## Ag3PTe4 (space group Pmn21), (100) surface, 4.3 Å film
HSE06 results
computed smallest direct gap: 1.213 eV

## ScIn3S6 (space group R3), As substituting for S (site 2 of 2), 1 in 18
r²SCAN results
substitution energy: 2.43 eV

## NaHgPS4 (space group I-4), (100) surface, 6.3 Å film
PBEsol results
ionization potential: 5.71 eV

## AgF12P2 (space group #2)
vdW-DF3-opt2 results
remark: doubtful: it includes the strain energy of another functional's geometry
formation energy: -2.28 eV per atom